formula	space group	functional	remark	result
Ge1 Rh1 Sm1	Pnma	r²SCAN	-	absorption cross section per unit volume of a small sphere in water from 400 to 700 nm 15 μm²/μm³; absorption cross section per unit volume of a small sphere in water from 700 to 1350 nm 6.6 μm²/μm³
Rh6 Sc5 Ta1	Cmmm	r²SCAN	-	mean atomic volume 16.5 Å^3/atom
Pa1 Pt5	F-43m	r²SCAN	-	principal component of the electric field gradient at the protactinium site 0.00 ×10²¹ V/m²
Cu2 Mn1 Se4 Si1	Pmn2₁	r²SCAN	-	magnetic moment per atom 0.00 μ_B/atom
Hf6 Mo1 Pd1	I4/mmm	r²SCAN	-	density of states at the Fermi level with spin-orbit coupling 1.13 per eV per atom
Mo6 Nb1 Ta5	Immm	r²SCAN	-	free-carrier plasma energy without interband screening 7.72 eV; minimum Drude plasma frequency over polarization directions 7.45 eV; lowest plasmon energy ħω_pl 11.27 eV; quasi-static Q_LSPR (−ε1/ε2) at 633 nm 0.18; opaque-surface solar absorptance α_sol 33 %; light transmittance τv of a 10 nm layer 25 %
LaScO2S	P4mm	r²SCAN	-	principal component of the electric field gradient at the lanthanum site 7.55 ×10²¹ V/m²; asymmetry parameter of the electric field gradient at La 0.00; unsigned quadrupole coupling constant (QCC) of La 37.6 MHz; highest La NQR frequency 8.06 MHz; principal component of the electric field gradient at the scandium site 4.87 ×10²¹ V/m²; asymmetry parameter of the electric field gradient at Sc 0.00
Li2Sr2Nb4O13	I4/mmm	r²SCAN	-	in-plane (ab) electron effective mass 0.31 mₑ
Cs5 F12 U2	C2/m	r²SCAN+U	-	local magnetic moment on U 2.10 μ_B
Ca1 Sn2	Cmmm	r²SCAN	-	imaginary dielectric function ε2 (interband only) at 0.5 eV 79; imaginary dielectric function ε2 (interband only) at 0.75 eV 83; imaginary dielectric function ε2 (interband only) at 1 eV 60; imaginary dielectric function ε2 (interband only) at 1.25 eV 39; imaginary dielectric function ε2 (interband only) at 1.5 eV 33; imaginary dielectric function ε2 (interband only) at 2 eV 19
Se4 Sr1 Zr2	Cmcm	r²SCAN+rVV10	-	absorptive part ε2 of the interband dielectric function averaged from 800 to 2500 nm 8.5
Ba2 Rh5 Si4	Fmmm	r²SCAN	-	average Bader volume of Ba 24.0 Å3; average Bader volume of Rh 20.4 Å3; average Bader volume of Si 14.3 Å3
B2 Mg3 Ni7	R-3m	r²SCAN	-	colour parameter L* 82; CIELAB a* -1; b* value 10; CIELAB chroma C* 10
Mn1 Ru3 Sc4	I4/mmm	r²SCAN	-	product of resistivity and electron mean free path along the least favourable axis 21.2 ×10⁻¹⁶ Ω m²
La2Cu3Ga4Al	P-4m2	r²SCAN	-	absorption cross section per unit volume of a small sphere in water from 400 to 700 nm 17 μm²/μm³; absorption cross section per unit volume of a small sphere in water from 700 to 1350 nm 6.6 μm²/μm³
S1 Si2 Te1 Zr2	P4mm	r²SCAN	-	real dielectric function ε1(633 nm) 9.1; imaginary part of the dielectric function at 633 nm 13
Eu6 O12 Po1	R-3	r²SCAN shifted to the HSE06 gap	-	calculated absorption onset relative to the band gap 0.15 eV; photon energy at which the direct absorption coefficient reaches 10 μm⁻¹ 2.47 eV; direct contribution to the absorption coefficient at 589 nm 0.00 per μm; ideal solar conversion efficiency of a 0.5 micron thick PV cell without phonon-assisted absorption 14.5 %
Ir4 P3 Ti1 Y2	P-4m2	r²SCAN	-	phosphorus 3p occupation number per atom 3.6; phosphorus 3p band centre (filled states only, Fermi level at zero) -5.42 eV
Li6 Np1 O6 Rb1	R-3m	r²SCAN+U	-	onset of opposite-spin states below the top of the valence band 1.31 eV; conduction band edge splitting ΔEc between spin channels 0.62 eV
Co1 Ni1	Pnma	r²SCAN	-	mean atomic volume 10.6 Å^3/atom
Br6 Rb1 Sn1 Tb1	P312	r²SCAN+rVV10	4f levels left out	calculated direct band gap 3.69 eV; calculated band gap with SOC 3.46 eV; calculated lowest direct energy gap with spin–orbit effects 3.46 eV
Au1 Sr3 Zn1	Pmmn	r²SCAN	-	shortest Au–Zn distance 2.61 Å; shortest Sr–Au distance 3.21 Å
Hf2Zr4C3S3	C2/c	r²SCAN	-	average Bader volume of Hf 12.4 Å3; average Bader volume of Zr 12.7 Å3; average Bader volume of C 14.8 Å3; average Bader volume of S 21.2 Å3
Co3 F8 K2	C2/m	r²SCAN+U	-	conduction-band density-of-states effective mass 34 mₑ; CB effective density of states at 300 K 5.1e+21 per cm³; gap to the next-higher conduction band in the same spin channel 0.00 eV; E_CBM(opposite spin) − E_CBM 0.28 eV; hole effective mass mh* 23 mₑ; density of states effective mass of holes 9.5 mₑ
Pd6 Sr1 Zr1	P4/mmm	r²SCAN	-	real dielectric function ε1(633 nm) 18; imaginary part of the dielectric function at 633 nm 27
Ca1 O5 V2	Cmcm	r²SCAN+U	elastically unstable	ρ_calc 3.20 g cm⁻³
Cr1 O15 P5	Pc	r²SCAN+U+rVV10 shifted to the HSE06 gap	-	calculated absorption onset relative to the band gap 0.06 eV; photon energy at which the direct absorption coefficient reaches 10 μm⁻¹ 1.70 eV; direct contribution to the absorption coefficient at 589 nm 2.5 per μm; ideal solar conversion efficiency of a 0.5 micron thick PV cell without phonon-assisted absorption 22.0 %
Al3 Ni1 Sc4	P4/mmm	r²SCAN	-	imaginary dielectric function ε2 (interband only) at 3 eV 15; imaginary dielectric function ε2 (interband only) at 5 eV 6.5
Cl3 Rb1 Sr1	Pnma	r²SCAN+rVV10	-	unsigned quadrupole coupling constant (QCC) of Sr 4.74 MHz; highest Sr NQR frequency 0.737 MHz
Ag3 O12 Pd4 Y1	Im-3	r²SCAN	-	average Bader volume of Ag 14.6 Å3; average Bader volume of Y 12.2 Å3; average Bader volume of Pd 11.3 Å3; average Bader volume of O 10.4 Å3
Al5 Au2 La1	Immm	r²SCAN	-	imaginary dielectric function ε2 (interband only) at 0.5 eV 30; imaginary dielectric function ε2 (interband only) at 0.75 eV 41; imaginary dielectric function ε2 (interband only) at 1 eV 37; imaginary dielectric function ε2 (interband only) at 1.25 eV 30; imaginary dielectric function ε2 (interband only) at 1.5 eV 33; imaginary dielectric function ε2 (interband only) at 2 eV 32
NaBa3Os2O9	P63/mmc	r²SCAN	-	spectral width of the hyperbolic regime 0.15 eV; absorptive part ε2 of the interband dielectric function averaged from 800 to 2500 nm 1.5